Relaxed structures from a DFT study of the reaction IrH(CO)4* → IrH(CO)3* + CO* on Ir(111) precovered with 5.8 NH per nm²

They can include metastable forms and reference structures, such as a clean host or a free molecule. Learned potentials proposed many of the starting structures, and made any amorphous part.

A slab (H6Ir96N6), relaxed in rev-vdW-DF2 with the first 64 atoms held:
108
Lattice="10.9144 0 0 -5.4572 9.4522 0 0 0 30" pbc="T T F"
Ir 1.364 0.788 6
Ir 4.093 0.788 6
Ir 6.822 0.788 6
Ir 9.55 0.788 6
Ir 0 3.151 6
Ir 2.729 3.151 6
Ir 5.457 3.151 6
Ir 8.186 3.151 6
Ir -1.364 5.514 6
Ir 1.364 5.514 6
Ir 4.093 5.514 6
Ir 6.822 5.514 6
Ir -2.729 7.877 6
Ir 0 7.877 6
Ir 2.729 7.877 6
Ir 5.457 7.877 6
Ir 0 0 8.228
Ir 2.729 0 8.228
Ir 5.457 0 8.228
Ir 8.186 0 8.228
Ir -1.364 2.363 8.228
Ir 1.364 2.363 8.228
Ir 4.093 2.363 8.228
Ir 6.822 2.363 8.228
Ir -2.729 4.726 8.228
Ir 0 4.726 8.228
Ir 2.729 4.726 8.228
Ir 5.457 4.726 8.228
Ir -4.093 7.089 8.228
Ir -1.364 7.089 8.228
Ir 1.364 7.089 8.228
Ir 4.093 7.089 8.228
Ir 0 1.575 10.456
Ir 2.729 1.575 10.456
Ir 5.457 1.575 10.456
Ir 8.186 1.575 10.456
Ir -1.364 3.938 10.456
Ir 1.364 3.938 10.456
Ir 4.093 3.938 10.456
Ir 6.822 3.938 10.456
Ir -2.729 6.301 10.456
Ir 0 6.301 10.456
Ir 2.729 6.301 10.456
Ir 5.457 6.301 10.456
Ir -4.093 8.665 10.456
Ir -1.364 8.665 10.456
Ir 1.364 8.665 10.456
Ir 4.093 8.665 10.456
Ir 1.364 0.788 12.684
Ir 4.093 0.788 12.684
Ir 6.822 0.788 12.684
Ir 9.55 0.788 12.684
Ir 0 3.151 12.684
Ir 2.729 3.151 12.684
Ir 5.457 3.151 12.684
Ir 8.186 3.151 12.684
Ir -1.364 5.514 12.684
Ir 1.364 5.514 12.684
Ir 4.093 5.514 12.684
Ir 6.822 5.514 12.684
Ir -2.729 7.877 12.684
Ir 0 7.877 12.684
Ir 2.729 7.877 12.684
Ir 5.457 7.877 12.684
Ir -1.357 2.39 14.936
Ir 1.382 2.366 14.907
Ir 4.098 2.367 14.879
Ir 6.815 2.359 14.905
Ir -2.723 4.738 14.88
Ir -0.004 4.733 14.877
Ir 2.724 4.715 14.914
Ir 5.463 4.713 14.917
Ir -1.361 7.082 14.907
Ir 1.365 7.077 14.921
Ir 4.095 7.072 14.864
Ir 6.825 7.078 14.916
Ir -5.444 9.449 14.894
Ir -2.713 9.45 14.923
Ir -0.006 9.446 14.919
Ir 2.72 9.446 14.89
Ir 0.026 1.512 17.076
Ir 8.187 1.514 17.067
Ir 2.718 1.579 17.14
Ir 5.484 1.581 17.139
Ir 1.33 3.904 17.089
Ir 6.869 3.898 17.09
Ir 2.785 6.315 17.129
Ir 5.426 6.324 17.121
Ir -4.139 8.669 17.13
Ir 1.439 8.676 17.136
Ir 4.098 8.7 17.069
Ir -2.78 6.269 17.237
Ir 0.071 6.271 17.238
Ir -1.352 8.659 17.242
Ir -1.355 3.844 17.312
Ir 4.1 3.927 17.253
N 4.1 2.274 18.437
N -2.816 7.91 18.438
N 0.115 7.909 18.435
N 0.097 4.657 18.475
N 8.101 4.651 18.471
N 4.113 5.57 18.454
H 4.101 2.239 19.461
H 0.136 4.628 19.5
H 8.067 4.624 19.495
H 4.11 5.605 19.477
H -2.84 7.93 19.463
H 0.131 7.921 19.46
